| crystal | system | functional | remark | shortest adsorbate–surface Cl–La distance [Å] | largest Si-Cl bond length change upon adsorption [Å] |
|---|---|---|---|---|---|
| SiCl4 adsorbed on fluorinated hexagonal La2O3(0001), with 15.0 F per nm² | molecular adsorption, coverage 0.83 nm⁻² | r2SCAN+rVV10 | one of several forms of this termination; the surface is metastable, as it has a lower form | 3.33 | 0.020 |